Q: What does DFT-r2SCAN give for rhombohedral Ba6Tc2N6O in R-3?
A: The minimum optical phonon frequency ω_min at the Γ point (imaginary modes negative) is 57.27 1/cm.